crystal	case	theory	remark	net Bader charge of the reacting W atom at the TS [e]	net Bader charge of the reacting C atom at the TS [e]	net Bader charge of the reacting H atom at the TS [e]
clean tungsten (110) surface	reaction SiMe2(nOct)(NMe2) → C12H28NSi* + H* (by C-H scission; SiMe2(nOct)(NMe2) = (dimethylamino)dimethyl(octyl)silane), 1.48 nm² of surface per supercell	r2SCAN+rVV10	crowded by its periodic images	0.23	-1.01	-0.11